We ran DFT (r2SCAN) on a Mo-for-Sr substitution in tetragonal CuSrO2 (1 out of 8) and found that its lattice constant a is 3.915 Å, its lattice constant c is 3.331 Å, its mean distance from the doped site to its 8 nearest neighbours is 2.240 Å and its change in volume per atom is -2.924 %.
We ran DFT-PBEsol on Na2LiRhH6 in Fm-3m and found that its lattice constant a is 7.185 Å.
When Al2Ag4La in I4/mmm, #139 is calculated with DFT (r2SCAN), the lattice constant a is 7.028 Å, the lattice constant c is 5.464 Å, the density is 7.681 g/cm³, the mean distance to the nearest neighbour is 2.788 Å and the shortest distance between two atoms is 2.732 Å.
When Y2Cu4AlGe3 in P-4m2 is calculated with DFT (r2SCAN), the lattice constant a is 3.996 Å and the lattice constant c is 10.40 Å.